Ta substituting for Ru at the Σ3 (112)[11̄0] symmetric tilt grain boundary in RuAl with the CsCl structure, replacing Ru at the most compressed boundary site, coverage of one solute atom per 0.87 nm² by r2SCAN meta-GGA (remark: not checked against measurements; the host has moments that may be an artifact) -> bulk-to-segregation-site energy difference for the solute, substitutional in bulk RuAl as reference (negative = exothermic segregation) 0.10 eV